Computed values

transition-state theory on ωB97M-V//r2SCAN+rVV10 gives H2 adsorbed on a full inhibitor layer of HCOOH (bound by HCOOH + OH* → CHO2* + H2O; 4.1 per nm²) on amorphous SiO2 with 4.1 OH per nm² (1.45 nm² cell, gas at 10 Pa) (remark: r2SCAN+rVV10 missed its lab check on layers' densities and losses; one patch of a glass that a learned potential made; the slab has a lower form) a log10 of the equilibrium site occupancy (fraction of sites) by the intact molecule at 250 °C, neglecting reactions of -7.5.